Calculated properties

boron nitride (No. 216), B vacancy, charge -2, spin 1/2, about C3v symmetry, nucleus: B with 4 N at 1.47 to 1.60 Å, 3.06 Å from the atom with the most spin, mean of 6 alike | HSE06 (remark: in a test radical the isotropic part was over 25% off the all-electron value) | isotropic ¹¹B hyperfine coupling a: -2.12 MHz | axial ¹¹B hyperfine coupling b (A∥ = a + 2b): 0.68 MHz